First-principles data

- amorphous InZnO_x (In/Zn = 1/2), H atom (neighbours Zn at 1.68 Å (which has 3 O), In at 1.86 Å (4 O); nearest O at 2.72 and 2.79 Å) at an O vacancy holding two H (charge 0; as two H on metals; the missing O was bonded to 2 In and 1 Zn; nearest metals Zn at 1.8 Å, In at 1.9 Å, In at 2.4 Å, In at 3.1 Å and Zn at 3.6 Å): LAK on r2SCAN geometries (remark: such values missed their lab check, which had only other elements; a learned potential made the glass) quadrupole coupling C_Q of ²H 0.052 MHz, field-gradient asymmetry η 0.77
- first-formed intermediate in the aqueous reaction of HF with the InAs model cluster In(OH)$_{2}$(H$_{2}$O)-AsH$_{2}$ that cleaves the indium–arsenic bond, 6 further explicit waters, etchant at 1 mol/L, a path on which the metal first binds the new group; at this point: with the bond whole and no new group other than water on the metal: B3LYP-D4/C-PCM In-As distance (bond to the leaving group) 2.773 Å